HfTi4Se5Te5 [#156]
functional: r²SCAN+D3(BJ)
unit cell dimension a: 3.692 Å
cell parameter along the c axis: 32.00 Å

La2Ir4GaSi3 [#21]
functional: HISS
density of states within about 0.4 eV of the Fermi energy: 0.431 states/eV per atom

MgZnW2O8 [#3]
functional: HSE06
volume: 11.0 Å³ per atom

CmAs [#225], (001) surface plane, film thickness 14.5 Å
functional: HISS
E_vac − EF: 4.09 eV

D011 nickel trialuminide, Al-site Fe (Fe_Al) (3-fold site), 4.17% Fe-doped
functional: r²SCAN
density of states within about 0.4 eV of the Fermi energy: 0.316 states/eV per atom
spin polarisation of the electronic states near the Fermi level: -6.88 %
total spin moment per cell: 2.649 μB
maximum local spin moment: 2.701 μB

Pt3In2 [P63/mmc], Pd substituting for Pt, 1 in 24
functional: AM05
remark: doubtful
density of states within about 0.4 eV of the Fermi energy: 0.227 states/eV per atom

Hf2Ni2Si3 [P21/m], Ge substituting for Si (3-fold site), 1 in 12
functional: r²SCAN+SOC
density of states within about 0.4 eV of the Fermi energy: 0.388 states/eV per atom

Tl2ZrS3 [P21/m], neutral S vacancy (3-fold site), 24-atom cell
functional: HSE06
theoretical largest Eg near the Fermi energy: 1.058 eV
theoretical HOMO-LUMO energy gap ΔEHL: 0.133 eV

Ga6Al2N3As5 [#1], N-site P (P_N) (site 2 of 3), 1 in every 6 substituted
functional: LDA
remark: doubtful: it includes the strain energy of another functional's geometry
energy of substitution: 0.72 eV

GaBP2 [#26]
functional: r²SCAN
unit cell dimension a: 3.472 Å
b-axis length: 6.176 Å
cell parameter along the c axis: 5.822 Å

γ-Ti3O5 [C2/c], W substituting for Ti (site 1 of 2), 16.7% W
functional: PBEsol+DMFT
largest long-lived d-shell local moment in the paramagnetic state: 0.110 μB
maximum instantaneous local moment of a d shell: 1.367 μB

Sc2PdAg [#225], (110) surface plane, film thickness 7.0 Å
functional: AM05
E_vac − EF: 2.96 eV

VRh2Ga [#139]
functional: PBEsol+DMFT
largest long-lived d-shell local moment in the paramagnetic state: 0.571 μB
maximum instantaneous local moment of a d shell: 1.874 μB

Ti2NbSi6 [#21], (001) surface plane, film thickness 19.7 Å
functional: GGA-PBEsol
γ_surf: 2.18 J m-2

Heusler Co2FeSi, Fe-site Cr (Cr_Fe), 1 in every 8 substituted
functional: HSE06
density of states within about 0.4 eV of the Fermi energy: 0.122 states/eV per atom
spin polarisation of the electronic states near the Fermi level: 98.98 %
total spin moment per cell: 46 μB
maximum local spin moment: 3.281 μB

LiCaCoH6, (110)-oriented film, thickness ~9 Å, Cl replacing the outermost H atoms
functional: PBEsol+DMFT
theoretical bandgap energy: 0.00 eV

wurtz-stannite CZSiS, Si-site W (W_Si), 1 in every 4 substituted
functional: LC-ωPBE
theoretical largest Eg near the Fermi energy: 6.603 eV
theoretical HOMO-LUMO energy gap ΔEHL: 6.603 eV
total spin moment per cell: 2 μB
maximum local spin moment: 1.246 μB
measured: undoped Cu2ZnSiS4 (wurtz-stannite, Pmn21): band gap 2.97 eV (300 K, indirect)

Ag14GaGe [#38], neutral N at an interstitial site (N_i), 32-atom cell, chemical potentials of the pure elements
functional: GGA-PBEsol
formation energy E_f: 1.98 eV

Nb2W2S7Te [#8]
functional: r²SCAN+D3(BJ)
unit cell dimension a: 25.97 Å
b-axis length: 3.240 Å
cell parameter along the c axis: 5.724 Å

moganite (silicon(IV) oxide), O-site H (H_O) (site 1 of 3), 1 in every 24 substituted
functional: GGA-PBEsol
total spin moment per cell: 1 μB
maximum local spin moment: 0.131 μB

ZrTa2C3 [I4/mmm], (001) surface, 20.3 Å film
functional: GGA-PBEsol
E_vac − EF: 3.77 eV

CrCuAl [#129], (100) surface plane, film thickness 8.8 Å
functional: r²SCAN+rVV10
γ_surf: 2.74 J m-2

K2SnSeTe [#11]
functional: r²SCAN+D3(BJ)
remark: doubtful: it includes the strain energy of another functional's geometry
formation energy from the elements: -0.97 eV/atom

Y7Pd2Se2 [#44], neutral vacant Y site (Va_Y) (next to 2 Pd and 2 Se), 33-atom cell, chemical potentials of the pure elements
functional: HSE06
remark: doubtful: it includes the strain energy of another functional's geometry
formation energy E_f: 2.53 eV

Pb2Bi2S3Po2 [#164]
functional: DD-r²SCANH
theoretical largest Eg near the Fermi energy: 0.648 eV
theoretical HOMO-LUMO energy gap ΔEHL: 0.648 eV

YRh4Si2 [P42/mnm], Ga substituting for Si, 1 in 8
functional: r²SCAN
energy of substitution: 0.92 eV

BaAu2SnS4 [#23], (010) surface plane, film thickness 11.5 Å
functional: GGA-PBEsol
electron affinity χ: 4.36 eV

Fr2Te3 [#36]
functional: HSE12
theoretical direct band gap: 1.595 eV

Zr4CS [#10]
functional: GGA-PBEsol
density of states within about 0.4 eV of the Fermi energy: 0.704 states/eV per atom
arithmetic mean of the Voigt and Reuss shear moduli: 52.16 GPa
aggregate Young's modulus Y (VRH): 137.1 GPa
polycrystalline Poisson's ratio ν (Hill average): 0.315
longitudinal sound velocity vl (polycrystalline): 5.577 km/s
transverse acoustic velocity vT in polycrystalline form: 2.901 km/s

Sc2SSe2 [#71]
functional: LDA
remark: doubtful: it includes the strain energy of another functional's geometry
formation energy from the elements: -1.82 eV/atom

ScRhIn5 [#123], Sc-site Y (Y_Sc), 1 in every 4 substituted
functional: AM05
remark: doubtful: it includes the strain energy of another functional's geometry
energy of substitution: -0.50 eV

Mo3ReS6Te2 [Pmm2]
functional: SG4
remark: doubtful: it includes the strain energy of another functional's geometry
formation energy from the elements: -0.65 eV/atom